crystal  symmetry  method  formation energy [eV per atom]
tetragonal CuTiZr  P4/nmm  DFT (PBEsol)  -0.12
tetragonal Ni₂RuAgC  P4/mmm  MACE-MPA-0 (machine-learned potential)  0.26
tetragonal GaIn₄P₅  I-4  vdW-DF-C09  -0.21
cubic BiPbAu  F-43m  DFT (PBEsol)  -0.06